| Compound | System | Theory | Remark | Work function (WF) of the surface with the adsorbed species [eV] |
|---|---|---|---|---|
| (2×2)-O/Ru(0001) (0.25 ML, hcp hollow) | intact adsorbed PH3, adsorption density 0.99 nm⁻² | r²SCAN on r²SCAN+rVV10 geometries | at best metastable, as a reacted form is lower | 4.65 |
| clean Cu(111) | intact adsorbed GaMe, adsorption density 1.14 nm⁻² | r²SCAN on r²SCAN+rVV10 geometries | - | 4.33 |
| Mo(110), with half a layer of O in threefold hollows (2×1) | intact adsorbed HfCp2Me2, coverage 0.89 per nm² | r²SCAN on r²SCAN+rVV10 geometries | at best metastable, as a reacted form is lower | 3.21 |
| clean Co(0001) | reacted GaEt3 (split into C4H10Ga (on Co) and C2H5 (on Co)), adsorption density 1.19 nm⁻² | r²SCAN on r²SCAN+rVV10 geometries | other products may be lower | 4.13 |
| clean W(110) | reacted H2S (split into S (on W) and 2 × H (on W)), adsorption density 0.88 nm⁻² | r²SCAN on r²SCAN+rVV10 geometries | other products may be lower | 4.87 |
| bare Rh(111) | intact adsorbed HNMe2, coverage 1.01 per nm² | r²SCAN on r²SCAN+rVV10 geometries | - | 4.02 |
| uncovered (111) face of CoSi₂ with a terminal silicon–cobalt–silicon trilayer | intact adsorbed BuSH, adsorption density 0.91 nm⁻² | r²SCAN on r²SCAN+rVV10 geometries | - | 4.37 |
| clean RuAl(110) surface | intact adsorbed Zr(NMe2)4, adsorption density 1.00 nm⁻² | r²SCAN on r²SCAN+rVV10 geometries | - | 3.49 |
| bare TiSi₂ (001) substrate (C54 phase) | intact adsorbed acetylacetone (enol), adsorption density 0.64 nm⁻² | r²SCAN on r²SCAN+rVV10 geometries | the thin slab distorts; the surface is metastable, as it has a lower form | 3.37 |
| clean TiN(100) surface | intact adsorbed MeSH, adsorption density 0.86 nm⁻² | r²SCAN on r²SCAN+rVV10 geometries | - | 2.36 |
| bare Pnma-NiSi(010) (shortest cell edge along b) | intact adsorbed SiMe3Cl, adsorption density 0.89 nm⁻² | r²SCAN on r²SCAN+rVV10 geometries | the thin slab distorts; the surface is metastable, as it has a lower form; at best metastable, as a reacted form is lower | 3.77 |
| clean Ir(111) | intact adsorbed AsH3, adsorption density 0.98 nm⁻² | r²SCAN on r²SCAN+rVV10 geometries | at best metastable, as a reacted form is lower | 4.67 |
| clean NiAl(110) surface | intact adsorbed SiF4, adsorption density 1.08 nm⁻² | r²SCAN on r²SCAN+rVV10 geometries | partly dissociated, with a bond stretched by over 18% | 5.59 |
| clean c-TaN(100) with a distorted structure | intact adsorbed pyridine, adsorption density 0.65 nm⁻² | r²SCAN on r²SCAN+rVV10 geometries | the thin slab distorts; the surface is metastable, as it has a lower form | 3.26 |